Computed values

reaction H2O* + I* → HI* + OH* on Ru/Si-terminated CsCl-type RuSi(110) | optB88-vdW//rev-vdW-DF2 (remark: not checked against measurements) | energy change of the surface reaction, each species adsorbed on its own 0.89 eV
amorphous In-Ga-Zn oxide (In:Ga:Zn = 1:1:2), O atom (neighbours Ga at 1.83 Å (which has 4 O), Ga at 1.84 Å (4 O), In at 2.21 Å (6 O)), defect-free, quenched sample 1 | r²SCAN (remark: not checked against measurements; a learned potential made the glass) | initial-state oxygen 1s core-electron binding energy minus its mean value in the film without defects 0.25 eV
a-SiO2, reaction Si-O + HF → Si-F + H-O of one molecule with one Si-O bond, attack on the Si of an SiO4 unit at one 1.63 Å bond chosen for a low saddle point, leaving O shared by 2 Si with a bridging angle of 125° | PBE0-D3(BJ) on r2SCAN+rVV10 geometries (remark: not checked against measurements; a learned potential made the glass) | energy of the molecular precursor state relative to the gas-phase molecule plus the empty glass -0.32 eV
loss of one F atom from adsorbed SiF2CH3 to the surface, forming SiFCH3* and F*, on Si-terminated TiSi2 (C54) (111) | harmonic transition-state theory on RPBE//rev-vdW-DF2 | log10 of the rate constant of the forward reaction in s⁻¹ at 200 °C 9.4 | log10 of the rate constant of the forward reaction in s⁻¹ at 300 °C 9.9 | log10 of the rate constant of the forward reaction in s⁻¹ at 400 °C 10.3 | log10 of the reverse rate constant in s⁻¹ at 300 °C, per site at unit coverages 11.4
amorphous In-Ga-Zn oxide (In:Ga:Zn = 2:1:1), Ga atom (neighbours O at 1.78, 1.79 and 1.82 Å; H at 1.71 Å; nearest metal In at 3.14 Å; 1.71 Å from the defect) at an O vacancy holding one H (charge +1; as H on metal; the missing O was bonded to 3 In and 1 Ga; nearest metals In at 2.0 Å, Ga at 2.0 Å, In at 2.7 Å, In at 3.3 Å and Ga at 3.6 Å) | LAK ΔSCF on r2SCAN geometries (remark: not checked against measurements; a learned potential made the glass; without the cell's charged background, about 0.2 eV higher per unit of positive charge) | Ga 2p BE shift vs. mean Ga BE of the defect-free film -0.11 eV
monoclinic Al7BN8 (space group No. 8), silicon atom occupying a boron lattice site, alloy with an ordered atomic arrangement | HSE (remark: this charge state isn't settled) | Si–N nearest-neighbour bond length for charge +1 1.78 angstrom | displacement of Si from the lattice site in charge state +1 0.04 angstrom | Si–N nearest-neighbour bond length for charge -1 1.76 angstrom | displacement of Si from the lattice site in charge state -1 0.07 angstrom
Al(CH3CH(CH2)CH3)3Cl adsorbed on the Al-terminated RuAl(100) surface | optB88-vdW//rev-vdW-DF2 (remark: the same calculation in rev-vdW-DF2 missed its lab check) | formation energy relative to Al(s), CH4(g), HCl(g) and H2(g) 3.76 eV
gas-phase dissociation Bi(OtBu) → Bi + OtBu | CCSD(T)//ωB97X-D3(BJ) (remark: not checked against measurements) | BDE(0 K) 2.26 eV
tetragonal La2InGe2 (space group No. 127), after r2SCAN structural relaxation | HSE06 + Boltzmann transport with a constant relaxation time (remark: the same calculation in r2SCAN missed its lab check on Hall coefficients for a constant mean free path; the mean Hall coefficient's sign depends on the scattering that is assumed; so anisotropic that a polycrystal's value can lie far from the mean) | ordinary Hall coefficient for B ∥ a and ωcτ ≪ 1 at 295 K (RH < 0 for electrons) -2.25 ×10⁻¹⁰ m³/C | ordinary Hall coefficient R0 in the low-field limit (T = 295 K, H ∥ c, negative for electrons) 4.77 ×10⁻¹⁰ m³/C | 295 K ordinary Hall coeff. (low field, avg. over directions, − for electrons, + for holes) 0.094 ×10⁻¹⁰ m³/C
amorphous InGaZnO4 (cooled at 3 K/ps), O atom (of a hydroxyl; neighbours Zn at 1.97 Å (which has 4 O), Zn at 1.99 Å (5 O); H at 0.972 Å; 0.97 Å from the defect) at interstitial H (charge +1; as a hydroxyl; nearest metals Zn at 2.4 Å, Zn at 2.5 Å, In at 2.7 Å, Ga at 2.7 Å and Zn at 2.8 Å), 1 eV broadening, energy scale calibrated to ZnO's measured peak | LAK with a full core hole on r2SCAN geometries (remark: not checked against measurements; a learned potential made the glass; includes a lasting rearrangement of the glass) | oxygen K-edge photoabsorption cross section at peak 1 of 3 1.42 Mb | maximum cross-section σ_max of O K-edge absorption peak 2 of 3 0.57 Mb | photoabsorption cross-section σ at the 3rd of 3 O K-edge peaks 0.49 Mb
indium zinc oxide (amorphous, 5 In per 1 Zn), O atom (bonded to 4 In and 1 Zn at 2.12 to 2.41 Å), defect-free, melt-quenched sample 1 | HSE06 on r2SCAN geometries (remark: such values missed their lab check; a learned potential made the glass; the sign means little, as η is near 1) | C_Q(¹⁷O) 1.34 MHz
tetragonal (P42/nmc) Hf0.5Zr0.5O2 with Zn on 3.12% of the cation sites and compensating vacancies on 1.56% of the O sites, stress-free, one quasi-random Zr16Hf15ZnO63 cell | r2SCAN+rVV10 (remark: this method missed its lab check) | E − E_Pca2_1 33.9 meV per formula unit
loss of Cl⁺ from gas-phase GaCl2(NH2)⁺ leaving neutral GaCl(NH2) | ωB97M-V//ωB97X-D3(BJ) (remark: not checked against measurements) | 0 K dissociation energy 7.52 eV
electron-impact ion-pair formation from gas-phase HfH2Cl2 giving HfHCl2⁺ and H⁻ | r2SCAN-D4//ωB97X-D3(BJ) (remark: not checked against measurements) | thermochemical reaction threshold ΔE(0 K) 10.11 eV
amorphous phase of In-Ga-Zn-O with 1:3:6 cation stoichiometry, Zn atom (bonded to 4 O; 3.25 Å from the defect) at interstitial H (charge +1; as a hydroxyl; nearest metals Ga at 2.3 Å, Zn at 2.5 Å, In at 2.6 Å, In at 2.9 Å and Ga at 2.9 Å) | HSE06 on r2SCAN geometries (remark: such values missed their lab check; a learned potential made the glass) | ⁶⁷Zn quadrupolar coupling constant C_Q 28.7 MHz
tetragonal (P42/nmc) Hf0.5Zr0.5O2 with La on 6.25% of the cation sites and Ta on 6.25% of the cation sites, stress-free, one quasi-random Hf14Zr14La2Ta2O64 cell | r2SCAN+rVV10 | mean qB(La) 2.16 e | mean qB(Hf) 2.73 e | mean qB(Zr) 2.70 e | mean qB(Ta) 3.00 e | mean qB(O) -1.35 e
bis(1-dimethylamino-2-methyl-2-propoxo)tin adsorbed on hydroxylated α-Al2O3(0001), with 15.3 bridging OH per nm², adsorbed as the whole molecule, 0.73 per square nanometre | ωB97M-V//r2SCAN+rVV10 (remark: not checked against measurements; partly dissociated, with a bond stretched by over 18%) | adsorbate binding energy Eb (more negative = stronger binding) -1.54 eV
cleavage of the Si–N bond of the silicon nitride cluster model Si(NH2)2(OH)-NHSiH3 by H3PO4 in aqueous solution, microsolvated by 3 extra waters, 1 mol/L etchant, associative route | ωB97M-V/C-PCM//B3LYP-D4 (remark: this method missed its lab check; the change with temperature is unreliable; probably overstates the barrier, as another protonated group would leave first; ωB97M-V's Si-N barriers are far below those from measured etch rates) | log10(k_Eyring/s⁻¹) per bond at 80 °C with 1 mol/L etchant 4.5 | log10(k_Eyring/s⁻¹) per bond at 160 °C with 1 mol/L etchant 5.9
gas-phase reaction HfI4 + SiH(OSiH3)3 → HfHI3 + SiI(OSiH3)3, second reactant: a molecular model of a hydride; surface modeled: silica | PBE0-D3(BJ)//ωB97X-D3(BJ) (remark: not checked against measurements; the saddle lies below the separated products; another of the model's groups binds in the highest saddle, which may lie too low) | enthalpy barrier at 298 K with respect to the free reactants on the singlet potential energy surface 46.2 kJ mol⁻¹
amorphous In-Ga-Zn oxide (In:Ga:Zn = 2:1:3), In atom (bonded to 6 O; 2.56 Å from the defect) at interstitial H (charge +1; as a hydroxyl; nearest metals In at 2.3 Å, Zn at 2.5 Å, In at 2.6 Å, Zn at 3.0 Å and In at 3.1 Å) | r²SCAN (remark: such values missed their lab check, which had only other elements; a learned potential made the glass) | C_Q (e²qQ/h) of ¹¹⁵In -76 MHz | EFG asymmetry parameter η 0.78
gas-phase dissociative ionization e⁻ + Hdmap → CH2NMe2⁺ + CH3CHOH + 2 e⁻, parent molecule: 1-dimethylamino-2-propanol | B2GP-PLYP-D3(BJ)//ωB97X-D3(BJ) (remark: this method's mean absolute error is over its lab check's limit) | thermochemical reaction threshold ΔE(0 K) 8.73 eV
amorphous In-Ga-Zn oxide (In:Ga:Zn = 1:4:1), Zn atom (bonded to 4 O; to 5 O without the defect; 3.23 Å from the defect) at an O vacancy holding one H (charge -1; as H on metal; the missing O was bonded to 3 Ga; nearest metals Ga at 1.8 Å, Ga at 2.0 Å, Ga at 2.3 Å, In at 2.8 Å and Ga at 2.9 Å) | HSE06 on r2SCAN geometries (remark: such values missed their lab check; a learned potential made the glass; metals trap two of the electrons, and in HSE06 such forms are almost never as stable as charge +1; includes a lasting rearrangement of the glass) | ⁶⁷Zn quadrupolar coupling constant C_Q 18.2 MHz
hcp Ru(0001) / 1 atomic plane of bcc Ta(110) / hcp Ru(0001) junction, films in order from the bottom, supercell of 11/9/11 surface cells, strained ≤ 0.1% to match, close-packed rows of each film at 5° then 5° to those of the film below | r²SCAN (remark: this method missed its lab check; an idealized interface) | interfacial adhesion energy between the Ta and the upper Ru 5.46 J/m2
slab model of the tetragonal HfO2 (101) surface (P42/nmc, free-standing, 6 cation layers), 1 Mg on Hf sites and 1 O vacancy per 45 Å² cell, dopants in the innermost layers, clean surfaces, indices of the 3.6 × 3.6 × 5.2 Å bulk cell | PBEsol on r2SCAN+rVV10 geometries (remark: not checked against measurements; includes the doped film's leaving its phase) | solution energy (taking up rock-salt MgO and giving off monoclinic HfO2) -0.057 eV per Mg | magnitude of the change in the vacuum-level step ΔE_vac due to doping 0.13 eV